Calculated properties

Ti2MoAl [P4/mmm], (110) surface, 11.4 Å film
functional: HSEsol+SOC
calculated band gap: 0.0 eV

PbSn2S2Se [Cmc2_1, orthorhombic]
functional: HISS
calculated band gap: 1.3 eV

Pt7Zn2 [P-31m, trigonal]
functional: DFT-r2SCAN
calculated band gap: 0.0 eV

InSnSb(11-20) surface [P3m1, trigonal], slab thickness = 4.3 Å
functional: DFT-HSE06
remark: doubtful
calculated band gap: 0.3 eV

MgV2Se4 [C2/m]
functional: DFT-HSE06
calculated band gap: 0.0 eV

hexagonal Na3P [P63/mmc], (10-10) surface, 17.1 Å film
functional: DFT-r2SCAN
calculated band gap: 0.0 eV

Rb2TeO2F4(110) surface [C2/m, monoclinic], slab thickness = 5.2 Å
functional: HISS
calculated band gap: 6.2 eV

Zr3SnO8 [P-43m]
functional: DFT-HSE06
calculated band gap: 5.8 eV

Ir2MgAl [P4/mmm, tetragonal]
functional: DFT-HSE06
calculated band gap: 0.0 eV

NaGaO2, (010) slab, ≈7 Å thick, Na → Cu substitution at the outermost Na sites
functional: HISS
calculated band gap: 4.0 eV

Y2Ni2Te [P-6m2, hexagonal]
functional: HSE03
calculated band gap: 0.0 eV

ZrNbSn [I4/mmm, tetragonal]
functional: r2SCAN+D3(BJ)-ATM
calculated band gap: 0.0 eV

bialkali antimonide CsK2Sb(110) surface, slab thickness = 9.1 Å
functional: DFT-HSE06
calculated band gap: 0.6 eV
expt.: CsK2Sb (cubic, Fm-3m): band gap = 1.0 eV (p-type photocathode)

LaIr2GaGe [P4/nmm]
functional: DFT-HSE06
calculated band gap: 0.0 eV

HfGeO4(100) surface [P-42_1m, tetragonal], slab thickness = 11.6 Å
functional: DFT-HSE06
calculated band gap: 4.8 eV

CaBi2O4(001) surface [C2/m, monoclinic], slab thickness = 6.1 Å
functional: DFT-HSE06
calculated band gap: 3.5 eV